Calculated properties

Formula & Case & Method & Remark & Size of the quadrupole coupling C_Q of ¹⁷O (mean over the 3 sites where it's bonded to 1 In, 1 Ga and 1 Zn) [MHz] & Mean magnitude of the ¹⁷O quadrupolar coupling constant C_Q over the 3 sites coordinated by 1 In and 1 Zn [MHz] & Mean magnitude of the ¹⁷O quadrupolar coupling constant C_Q over the 4 sites coordinated by 1 In and 2 Zn [MHz] \\
\hline
amorphous InGaZnO4 (cooled at 3 K/ps) & hydroxyl's O at interstitial H (charge +1) & HSE06 on r²SCAN geometries & such values missed their lab check; a learned potential made the glass; some sites include a lasting rearrangement of the glass & 5.42 & 5.50 & 4.71 \\